DFT results

| Compound | System | Theory | Remark | Result |
|---|---|---|---|---|
| gas-phase Al(CH₃CH(CH₃)O)(CH₃)₂ + N₂H₄ → Al(CH₃CH(CH₃)O)(NH₂NH)(CH₃) + CH₄ | - | transition-state theory with Eckart tunneling on ωB97M-V//ωB97X-D3(BJ) | this method missed its lab check on rates | log10 of the per-collision reaction probability at 100 °C in the high-pressure limit -9.3; log10 of the per-collision reaction probability at 200 °C in the high-pressure limit -8.7; log10 of the per-collision reaction probability at 300 °C in the high-pressure limit -8.3; log10 of the per-collision reaction probability at 400 °C in the high-pressure limit -7.9 |
| Ta(CH₃)₃Cl₂ + HCOOH → Ta(HCOO)(CH₃)₂Cl₂ + CH₄ (gas-phase protonolysis) | - | transition-state theory with Eckart tunneling on ωB97M-V//ωB97X-D3(BJ) | this method missed its lab check on rates | log10 of the per-collision reaction probability at 100 °C in the high-pressure limit -7.7; log10 of the per-collision reaction probability at 200 °C in the high-pressure limit -7.4; log10 of the per-collision reaction probability at 300 °C in the high-pressure limit -7.2; log10 of the per-collision reaction probability at 400 °C in the high-pressure limit -7.0 |
| the gas-phase ligand exchange SiCl2(CH3)2 + Al(CH3)3 → SiCl(CH3)3 + Al(CH3)2Cl | - | transition-state theory with Eckart tunneling on ωB97M-V//ωB97X-D3(BJ) | not checked against measurements | log10 of the per-collision reaction probability at 100 °C in the high-pressure limit -18.9; log10 of the per-collision reaction probability at 200 °C in the high-pressure limit -16.2; log10 of the per-collision reaction probability at 300 °C in the high-pressure limit -14.5; log10 of the per-collision reaction probability at 400 °C in the high-pressure limit -13.2 |
| BBr₃ + CH₃SH → BBr₂SCH₃ + HBr (gas-phase protonolysis) | - | transition-state theory with Eckart tunneling on ωB97M-V//ωB97X-D3(BJ) | this method missed its lab check on rates | log10 of the per-collision reaction probability at 100 °C in the high-pressure limit -11.7; log10 of the per-collision reaction probability at 200 °C in the high-pressure limit -10.3; log10 of the per-collision reaction probability at 300 °C in the high-pressure limit -9.4; log10 of the per-collision reaction probability at 400 °C in the high-pressure limit -8.7 |
| the gas-phase reaction Hf(N(CH3)2)3Cp + Si(NH2)4 → Hf(N(CH3)2)3(NH2) + Si(NH2)3(cyclo[CHCHCHCHCH]) | second reactant: a molecular model of an amino group; surface modeled: silicon nitride | transition-state theory with Eckart tunneling on ωB97M-V//ωB97X-D3(BJ) | not checked against measurements; another of the model's groups binds in the highest saddle, which may lie too low | log10 of the per-collision reaction probability at 100 °C in the high-pressure limit -19.6; log10 of the per-collision reaction probability at 200 °C in the high-pressure limit -17.2; log10 of the per-collision reaction probability at 300 °C in the high-pressure limit -15.6; log10 of the per-collision reaction probability at 400 °C in the high-pressure limit -14.5 |
| gas-phase ligand-exchange reaction SnCl₄ + BBr₃ → SnBrCl₃ + BBr₂Cl | - | transition-state theory with Eckart tunneling on ωB97M-V//ωB97X-D3(BJ) | not checked against measurements; part of the path wasn't followed, so the barrier may be higher | log10 of the per-collision reaction probability at 100 °C in the high-pressure limit -12.0; log10 of the per-collision reaction probability at 200 °C in the high-pressure limit -10.6; log10 of the per-collision reaction probability at 300 °C in the high-pressure limit -9.7; log10 of the per-collision reaction probability at 400 °C in the high-pressure limit -9.1 |
| gas-phase reaction between Si(CH₃)₄ and SiHCl yielding the insertion product CH₃SiHClSi(CH₃)₂CH₃ | - | transition-state theory with Eckart tunneling on ωB97M-V//ωB97X-D3(BJ) | this method missed its lab check on rates; may be far slower at low pressure | log10 of the per-collision reaction probability at 100 °C in the high-pressure limit -15.5; log10 of the per-collision reaction probability at 200 °C in the high-pressure limit -13.4; log10 of the per-collision reaction probability at 300 °C in the high-pressure limit -11.9; log10 of the per-collision reaction probability at 400 °C in the high-pressure limit -10.9 |
| gas-phase reaction Mo(MeCp)(CO)2(NO) + Si(NH2)4 → Mo(NHSi(NH2)3)(CO)2(NO) + MeCpH | second reactant: a molecular model of an amino group; surface modeled: silicon nitride; MeCpH: 1-methylcyclopentadiene | transition-state theory with Eckart tunneling on ωB97M-V//ωB97X-D3(BJ) (ωB97X-V for some structures) | not checked against measurements; another of the model's groups binds in the highest saddle, which may lie too low | log10 of the per-collision reaction probability at 100 °C in the high-pressure limit -21.6; log10 of the per-collision reaction probability at 200 °C in the high-pressure limit -18.5; log10 of the per-collision reaction probability at 300 °C in the high-pressure limit -16.5; log10 of the per-collision reaction probability at 400 °C in the high-pressure limit -15.0 |
| SiH(CH₃)₃ + HBr → SiBr(CH₃)₃ + H₂ (gas-phase protonolysis) | - | transition-state theory with Eckart tunneling on ωB97M-V//ωB97X-D3(BJ) | this method missed its lab check on rates | log10 of the per-collision reaction probability at 100 °C in the high-pressure limit -20.3; log10 of the per-collision reaction probability at 200 °C in the high-pressure limit -16.8; log10 of the per-collision reaction probability at 300 °C in the high-pressure limit -14.5; log10 of the per-collision reaction probability at 400 °C in the high-pressure limit -12.8 |
| BBr(NH₂)₂ + NH₃ → B(NH₂)₃ + HBr (gas-phase protonolysis) | - | transition-state theory with Eckart tunneling on ωB97M-V//ωB97X-D3(BJ) | this method missed its lab check on rates | log10 of the per-collision reaction probability at 100 °C in the high-pressure limit -7.1; log10 of the per-collision reaction probability at 200 °C in the high-pressure limit -6.5; log10 of the per-collision reaction probability at 300 °C in the high-pressure limit -6.2; log10 of the per-collision reaction probability at 400 °C in the high-pressure limit -5.9 |
| gas-phase oxidative addition of H₂ to CoH(PF₃)₃ to form CoH₃(PF₃)₃ | - | transition-state theory with Eckart tunneling on ωB97M-V//ωB97X-D3(BJ) | this method missed its lab check on rates; in ωB97M-V at 300 °C it's limited by collisions, so only an upper bound; overstated, as the saddle lies below the reactants; may be far slower at low pressure | log10 of the per-collision reaction probability at 100 °C in the high-pressure limit 0.0; log10 of the per-collision reaction probability at 200 °C in the high-pressure limit 0.0; log10 of the per-collision reaction probability at 300 °C in the high-pressure limit 0.0; log10 of the per-collision reaction probability at 400 °C in the high-pressure limit 0.0 |
| GeCl(OCH₃)₃ + CH₃OH → Ge(OCH₃)₄ + HCl (gas-phase protonolysis) | - | transition-state theory with Eckart tunneling on ωB97M-V//ωB97X-D3(BJ) | this method missed its lab check on rates | log10 of the per-collision reaction probability at 100 °C in the high-pressure limit -12.9; log10 of the per-collision reaction probability at 200 °C in the high-pressure limit -11.4; log10 of the per-collision reaction probability at 300 °C in the high-pressure limit -10.4; log10 of the per-collision reaction probability at 400 °C in the high-pressure limit -9.6 |
| W(NH₂)Cl₅ + NH₃ → W(NH₂)₂Cl₄ + HCl (gas-phase protonolysis) | - | transition-state theory with Eckart tunneling on ωB97M-V//ωB97X-D3(BJ) | this method missed its lab check on rates | log10 of the per-collision reaction probability at 100 °C in the high-pressure limit -9.7; log10 of the per-collision reaction probability at 200 °C in the high-pressure limit -8.7; log10 of the per-collision reaction probability at 300 °C in the high-pressure limit -8.1; log10 of the per-collision reaction probability at 400 °C in the high-pressure limit -7.6 |
| the gas-phase reaction Hf(CH3O)(MeCp)2(CH3) + Si(O)(OSiH3)2 → Hf(OSi(OSiH3)2(cyclo[C(CH3)CHCHCHCH]))(CH3O)(MeCp)(CH3) | second reactant: a molecular model of a silanone, which is an Si=O; surface modeled: silica | transition-state theory with Eckart tunneling on ωB97M-V//ωB97X-D3(BJ) | not checked against measurements | log10 of the per-collision reaction probability at 100 °C in the high-pressure limit -8.1; log10 of the per-collision reaction probability at 200 °C in the high-pressure limit -7.8; log10 of the per-collision reaction probability at 300 °C in the high-pressure limit -7.5; log10 of the per-collision reaction probability at 400 °C in the high-pressure limit -7.4 |
| SiF(OCH₃)₃ + HF → SiF₂(OCH₃)₂ + CH₃OH (gas-phase protonolysis) | - | transition-state theory with Eckart tunneling on ωB97M-V//ωB97X-D3(BJ) | this method missed its lab check on rates | log10 of the per-collision reaction probability at 100 °C in the high-pressure limit -11.5; log10 of the per-collision reaction probability at 200 °C in the high-pressure limit -10.0; log10 of the per-collision reaction probability at 300 °C in the high-pressure limit -9.0; log10 of the per-collision reaction probability at 400 °C in the high-pressure limit -8.3 |
| gas-phase ligand-exchange reaction HfH₂(CH₃O)₂ + SiH₄ → HfH₃(CH₃O) + SiH₃OCH₃ | - | transition-state theory with Eckart tunneling on ωB97M-V//ωB97X-D3(BJ) | not checked against measurements | log10 of the per-collision reaction probability at 100 °C in the high-pressure limit -16.5; log10 of the per-collision reaction probability at 200 °C in the high-pressure limit -12.9; log10 of the per-collision reaction probability at 300 °C in the high-pressure limit -10.9; log10 of the per-collision reaction probability at 400 °C in the high-pressure limit -9.9 |
| gas-phase oxidative addition NbHCp2 + CH3OH → NbH2(CH3O)Cp2 | - | transition-state theory with Eckart tunneling on ωB97M-V//ωB97X-D3(BJ) | this method missed its lab check on rates; needs a change of spin, so may be far slower; may be far slower at low pressure | log10 of the per-collision reaction probability for the singlet pathway at 100 °C in the high-pressure limit -10.1; log10 of the per-collision reaction probability for the singlet pathway at 200 °C in the high-pressure limit -9.3; log10 of the per-collision reaction probability for the singlet pathway at 300 °C in the high-pressure limit -8.8; log10 of the per-collision reaction probability for the singlet pathway at 400 °C in the high-pressure limit -8.4 |
| gas-phase reaction Ru(dmpd)2 + Si(NH2)4 → Ru(dmpd)(NH2) + Si(NH2)3(CH(C(CH2)(CH3))2) | second reactant: a molecular model of an amino group; surface modeled: silicon nitride; dmpd: 2,4-dimethylpentadienyl | transition-state theory with Eckart tunneling on ωB97M-V//ωB97X-D3(BJ) | not checked against measurements; another of the model's groups binds in the highest saddle, which may lie too low; a lower saddle may exist | log10 of the per-collision reaction probability at 100 °C in the high-pressure limit -31.5; log10 of the per-collision reaction probability at 200 °C in the high-pressure limit -26.1; log10 of the per-collision reaction probability at 300 °C in the high-pressure limit -22.7; log10 of the per-collision reaction probability at 400 °C in the high-pressure limit -20.3 |
| gas-phase ligand exchange Co(tmeda)Cl2 + SiH2I2 → Co(tmeda)ClI + SiH2ClI | tmeda: tetramethylethylenediamine | transition-state theory with Eckart tunneling on ωB97M-V//ωB97X-D3(BJ) | not checked against measurements | log10 of the per-collision reaction probability at 100 °C in the high-pressure limit -13.2; log10 of the per-collision reaction probability at 200 °C in the high-pressure limit -11.9; log10 of the per-collision reaction probability at 300 °C in the high-pressure limit -11.0; log10 of the per-collision reaction probability at 400 °C in the high-pressure limit -10.4 |
| gas-phase oxidative addition of N₂H₄ to NiCl₂ to form Ni(NH₂)₂Cl₂ | - | transition-state theory with Eckart tunneling on ωB97M-V//ωB97X-D3(BJ) | this method missed its lab check on rates; spin-contaminated; needs a change of spin, so may be far slower; may be far slower at low pressure; the pair may be trapped as a complex | log10 of the reactive fraction of collisions (spin-triplet route, 100 °C, infinite-pressure limit) -16.9; log10 of the reactive fraction of collisions (spin-triplet route, 200 °C, infinite-pressure limit) -14.0; log10 of the reactive fraction of collisions (spin-triplet route, 300 °C, infinite-pressure limit) -12.1; log10 of the reactive fraction of collisions (spin-triplet route, 400 °C, infinite-pressure limit) -10.7 |
| the gas-phase abstraction Zn(C2H5)2 + O → Zn(CH3CH)(C2H5) + OH | - | transition-state theory with Eckart tunneling on ωB97M-V//ωB97X-D3(BJ) | in ωB97M-V at 300 °C it's limited by collisions, so only an upper bound; overstated, as the saddle lies below the reactants; the pair may be trapped as a complex | log10 of the per-collision reaction probability at 100 °C in the high-pressure limit 0.0; log10 of the per-collision reaction probability at 200 °C in the high-pressure limit 0.0; log10 of the per-collision reaction probability at 300 °C in the high-pressure limit 0.0; log10 of the per-collision reaction probability at 400 °C in the high-pressure limit 0.0 |
| gas-phase silylation MoCp2Cl2 + SiH4 → Mo(SiH3)CpCl2 + CpH | - | transition-state theory with Eckart tunneling on ωB97M-V//ωB97X-D3(BJ) | not checked against measurements; needs a change of spin, so may be far slower; another path, which needs no crossing of spins, may set the rate | log10 of the reactive fraction of collisions (spin-triplet route, 100 °C, infinite-pressure limit) -30.5; log10 of the reactive fraction of collisions (spin-triplet route, 200 °C, infinite-pressure limit) -24.8; log10 of the reactive fraction of collisions (spin-triplet route, 300 °C, infinite-pressure limit) -21.1; log10 of the reactive fraction of collisions (spin-triplet route, 400 °C, infinite-pressure limit) -18.4 |
| the gas-phase abstraction Ru(cod)(CO)3 + O → Ru(cyclo[CH2CH2CHCHCH2CHCHCH])(CO)3 + OH | cod: 1,5-cyclooctadiene | transition-state theory with Eckart tunneling on ωB97M-V//ωB97X-D3(BJ) | not checked against measurements; in ωB97M-V at 300 °C it's limited by collisions, so only an upper bound; overstated, as the saddle lies below the reactants; the pair may be trapped as a complex | log10 of the per-collision reaction probability at 100 °C in the high-pressure limit 0.0; log10 of the per-collision reaction probability at 200 °C in the high-pressure limit 0.0; log10 of the per-collision reaction probability at 300 °C in the high-pressure limit 0.0; log10 of the per-collision reaction probability at 400 °C in the high-pressure limit 0.0 |
| the gas-phase abstraction SiH(N(CH3)2)3 + NH2 → Si(N(CH3)2)3 + NH3 | - | transition-state theory with Eckart tunneling on ωB97M-V//ωB97X-D3(BJ) | - | log10 of the per-collision reaction probability at 100 °C in the high-pressure limit -5.4; log10 of the per-collision reaction probability at 200 °C in the high-pressure limit -5.1; log10 of the per-collision reaction probability at 300 °C in the high-pressure limit -4.8; log10 of the per-collision reaction probability at 400 °C in the high-pressure limit -4.6 |
| gas-phase silylation reaction MoO₂I₂ + SiHCl₃ → MoO₂(SiCl₃)I + HI | - | transition-state theory with Eckart tunneling on ωB97M-V//ωB97X-D3(BJ) | not checked against measurements | log10 of the per-collision reaction probability at 100 °C in the high-pressure limit -28.5; log10 of the per-collision reaction probability at 200 °C in the high-pressure limit -23.6; log10 of the per-collision reaction probability at 300 °C in the high-pressure limit -20.4; log10 of the per-collision reaction probability at 400 °C in the high-pressure limit -18.1 |
| the gas-phase protolysis Nb(CH3O)2Cl3 + CH3OH → Nb(CH3O)3Cl2 + HCl | - | transition-state theory with Eckart tunneling on ωB97M-V//ωB97X-D3(BJ) | this method missed its lab check on rates | log10 of the per-collision reaction probability at 100 °C in the high-pressure limit -4.8; log10 of the per-collision reaction probability at 200 °C in the high-pressure limit -4.9; log10 of the per-collision reaction probability at 300 °C in the high-pressure limit -5.0; log10 of the per-collision reaction probability at 400 °C in the high-pressure limit -5.0 |
| GeCl₄ + HBr → GeBrCl₃ + HCl (gas-phase protonolysis) | - | transition-state theory with Eckart tunneling on ωB97M-V//ωB97X-D3(BJ) | this method missed its lab check on rates | log10 of the per-collision reaction probability at 100 °C in the high-pressure limit -22.9; log10 of the per-collision reaction probability at 200 °C in the high-pressure limit -18.8; log10 of the per-collision reaction probability at 300 °C in the high-pressure limit -16.1; log10 of the per-collision reaction probability at 400 °C in the high-pressure limit -14.1 |
| WH₂Br₃ + H₂ → WH₃Br₂ + HBr (gas-phase protonolysis) | - | transition-state theory with Eckart tunneling on ωB97M-V//ωB97X-D3(BJ) | this method missed its lab check on rates; strong spin-orbit coupling is left out | log10 of the per-collision reaction probability at 100 °C in the high-pressure limit -17.9; log10 of the per-collision reaction probability at 200 °C in the high-pressure limit -14.8; log10 of the per-collision reaction probability at 300 °C in the high-pressure limit -12.8; log10 of the per-collision reaction probability at 400 °C in the high-pressure limit -11.4 |
| gas-phase abstraction Ir(cod)Cp + CH3 → Ir(cyclo[CH2CH2CHCHCH2CHCHCH])Cp + CH4 | cod: 1,5-cyclooctadiene | transition-state theory with Eckart tunneling on ωB97M-V//ωB97X-D3(BJ) | not checked against measurements | log10 of the per-collision reaction probability at 100 °C in the high-pressure limit -8.8; log10 of the per-collision reaction probability at 200 °C in the high-pressure limit -8.0; log10 of the per-collision reaction probability at 300 °C in the high-pressure limit -7.4; log10 of the per-collision reaction probability at 400 °C in the high-pressure limit -6.9 |
| the gas-phase abstraction Nb(CH3)3Cl2 + OH → Nb(CH2)(CH3)2Cl2 + H2O | - | transition-state theory with Eckart tunneling on ωB97M-V//ωB97X-D3(BJ) | not checked against measurements | log10 of the per-collision reaction probability at 100 °C in the high-pressure limit -3.0; log10 of the per-collision reaction probability at 200 °C in the high-pressure limit -3.0; log10 of the per-collision reaction probability at 300 °C in the high-pressure limit -3.0; log10 of the per-collision reaction probability at 400 °C in the high-pressure limit -3.0 |
| gas-phase ligand exchange Ir(Me-amd)(CO)2 + AlH3 → IrH(CO)2 + AlH2(Me-amd) | Me-amd: N,N'-dimethylacetamidinate | transition-state theory with Eckart tunneling on ωB97M-V//ωB97X-D3(BJ) | not checked against measurements; in ωB97M-V at 300 °C it's limited by collisions, so only an upper bound; one step's saddle wasn't found in DFT; part of the path wasn't followed, so the barrier may be higher; overstated, as the saddle lies below the reactants; the pair may be trapped as a complex | log10 of the per-collision reaction probability at 100 °C in the high-pressure limit 0.0; log10 of the per-collision reaction probability at 200 °C in the high-pressure limit 0.0; log10 of the per-collision reaction probability at 300 °C in the high-pressure limit 0.0; log10 of the per-collision reaction probability at 400 °C in the high-pressure limit 0.0 |
| the gas-phase protolysis GeClF3 + HF → GeF4 + HCl | - | transition-state theory with Eckart tunneling on ωB97M-V//ωB97X-D3(BJ) | this method missed its lab check on rates | log10 of the per-collision reaction probability at 100 °C in the high-pressure limit -16.7; log10 of the per-collision reaction probability at 200 °C in the high-pressure limit -14.1; log10 of the per-collision reaction probability at 300 °C in the high-pressure limit -12.3; log10 of the per-collision reaction probability at 400 °C in the high-pressure limit -11.1 |